Calculated properties

rVV10 predicts that Sn2AsBr in Amm2 (at 0.5 GPa) has a d_max from Sn to its first coordination shell of 3.169 Å and a change in cell volume of -1.684 %.

PBE gives TiSnS4 in Imma a d_max from Sn to its first coordination shell of 2.635 Å.

PBE+D3(BJ) gives VSnS3Se in P21/m (+1.5% uniaxial strain along [001]) a d_max from Sn to its first coordination shell of 2.715 Å and an avg. transverse strain ε_T of -0.241 %.

PBEsol predicts that SnSi3CGe3 in Cm (+1% [100] uniaxial strain) has a d_max from Sn to its first coordination shell of 2.257 Å and an avg. transverse strain ε_T of -0.230 %.

PBEsol predicts that CaPtCdSn in Amm2 (-3% (010) biaxial strain) has a d_max from Sn to its first coordination shell of 3.469 Å and an out-of-plane strain normal to (010) of 2.668 %.

PBE predicts that MgZn3Sn2Si2N8 in C2 (-1.2% uniaxial strain along [100]) has a d_max from Sn to its first coordination shell of 2.079 Å and an avg. transverse strain ε_T of 0.334 %.

PBE predicts that SnMoO4 in Cmmm (+0.5% (001) biaxial strain) has a d_max from Sn to its first coordination shell of 2.122 Å and an out-of-plane strain normal to (001) of -0.342 %.

LDA predicts that Sn4Hf3GeN8 in Pm (-0.5% (100) biaxial strain) has a d_max from Sn to its first coordination shell of 2.261 Å and an out-of-plane strain normal to (100) of 0.425 %.

PBEsol predicts that VSn2 in Fddd has a d_max from Sn to its first coordination shell of 3.499 Å.

r2SCAN predicts that Sn4SiGe5 in Imm2 (-1.5% (001) biaxial strain) has a d_max from Sn to its first coordination shell of 2.767 Å and an out-of-plane strain normal to (001) of 1.217 %.

LDA gives Sn5GeSi4 in Imm2 (-3% (001) biaxial strain) a d_max from Sn to its first coordination shell of 2.759 Å and an out-of-plane strain normal to (001) of 2.644 %.

r2SCAN gives CdSn2O3 in C2/m (+2.4% [010] uniaxial strain) a d_max from Sn to its first coordination shell of 2.227 Å and an avg. transverse strain ε_T of -0.556 %.

PBEsol predicts that Al8C3Sn3 in C2/m (at 5 GPa) has a d_max from Sn to its first coordination shell of 3.207 Å and a change in cell volume of -5.641 %.

PBEsol predicts that CuIn2Sn2 in C2/c (+0.5% (100) biaxial strain) has a d_max from Sn to its first coordination shell of 2.731 Å and an out-of-plane strain normal to (100) of -0.351 %.

PBE predicts that CuSn4 in Ccce has a d_max from Sn to its first coordination shell of 3.359 Å.

PBE predicts that SnGeSi2O8 in P2/m (+3% [010] uniaxial strain) has a d_max from Sn to its first coordination shell of 2.094 Å and an avg. transverse strain ε_T of -0.929 %.